SrHgPb [Cmc21], Ta substituting for Sr, 1 in 8 | r²SCAN+SOC | mean density of states in a window of roughly ±0.4 eV centred on E<sub>F</sub> 0.361 states/eV per atom
scandium tin selenide (Sc<sub>6</sub>SnSe<sub>5</sub>) [C2/m, monoclinic], neutral selenium vacancy (site 1 of 3), 36-atom simulation cell, with respect to the elemental phases | r²SCAN+D3(BJ) (remark: doubtful: it includes the strain energy of another functional's geometry) | formation energy E<sub>f</sub> 4.38 eV